When $\mathrm{Ge_{Bi}}$ in a sheet of SnBiSbSe$_4$ (1 in every 4 substituted) is calculated with PBE (remark: doubtful), the work function is 5.42 eV.
When a (101) film of Ni2TlS2 (about 7 Å thick) is calculated with PBE, the work function is 4.78 eV.
When a sheet of In$_2$AsBi in P4mm (1-layer slab) is calculated with r2SCAN+D3(BJ) (remark: doubtful), the work function is 4.25 eV.
When the (010) surface of ScGe (scandium monogermanide) in Cmcm (15.2 Å slab) is calculated with LDA, the work function is 3.11 eV.
We ran r2SCAN+D3(BJ)-ATM on the (001) surface of HfTiN2 in Pmmn (5.3 Å film) and found that its work function is 3.96 eV.
We ran PBE on the (010) HfMoP$_2$ surface in Imm2 (8.6 Å slab) and found that its work function is 4.50 eV.
We ran PBE on the (001) α-tungsten silicide surface (3.9 Å slab) and found that its work function is 4.52 eV. In experiments on WSi2 (I4/mmm), the work function is 4.7 eV (approximate mid-value of reported values).
When the (11$\bar{2}$0) ScCu$_2$N$_2$Cl surface in P$\bar{6}$m2 (7.9 Å slab) is calculated with PBEsol, the work function is 4.67 eV.